First-principles data

compound & system & method & remark & intrinsic-atomic-orbital (IAO) charge of O (ground state) [e] \\
\hline
amorphous Al$_2$O$_3$ film on amorphous InGaZn$_4$O$_7$ & O atom (bonded to 3 Al at 1.80 to 1.90 Å; 1.9 Å from the defect's centre; 3.8 Å into the amorphous Al2O3 from the interface) at an O vacancy (charge +2; 5.1 Å into the amorphous Al2O3 from the interface) in a stack & HSE & one small model of the interface; includes a wider rearrangement of the stack & -0.87 \\